Q: What does MACE-MPA-0 (machine-learned potential) give for VPdAu (space group I4mm)?
A: The bulk modulus B0 is 138 GPa.

Task: estimate the GGA-PBEsol result for CrLaCl6 (space group Fm-3m, no. 225).
Answer: bulk modulus B0 42 GPa

Task: estimate the r²SCAN result for Pd2CoSe4 (space group C2/m, no. 12).
Answer: bulk modulus B0 99 GPa

Q: What does PET-OMat-S (machine-learned potential) give for Ni3Co4 (space group P6_3/m, no. 176)?
A: The bulk modulus B0 is 174 GPa.